the lithium molybdenum oxide Li₄Mo₃O₈ (R3m, #160) was studied in PBE, where its atomic volume equals 9.8 A^3/atom.